First-principles data

BaLaCuSe2S (#63); r2SCAN + spin-orbit coupling; undoped Seebeck coefficient (a, 900 K) -514 μV/K; undoped Seebeck coefficient (b, 900 K) -406 μV/K; undoped Seebeck coefficient (c, 900 K) -568 μV/K
Ba3Ag2Te4 (#12); r2SCAN+rVV10 and r2SCAN; strongest infrared line 96 cm-1; strongest infrared line's intensity 258 km/mol; total infrared intensity 1147 km/mol; highest polar longitudinal frequency 150 cm-1
CsBrF4 (#71); r2SCAN; electronic permittivity 2.45; ionic permittivity 4.20; refractive index 1.56; birefringence 0.221; reflectance below the gap 0.048; electronic polarisability 9.16 Å³ per formula unit
Sr3Al2As4 (#15); r2SCAN; Frohlich mass (hole) 0.42 m_e; Frohlich mass (electron) 0.78 m_e